Simulation summary

r2SCAN+D4 predicts that neutral H_i in trigonal Al2PAs (space group P3m1) (48-atom cell) (remark: doubtful) has a net spin moment of the cell of 0.382 μB and a largest spin moment on one atom of 0.017 μB.
PBE0@PBE gives the (100) surface of BiSi2NbO8 (space group I-4m2) (10.3 Å film) a calculated band gap of 4.1 eV.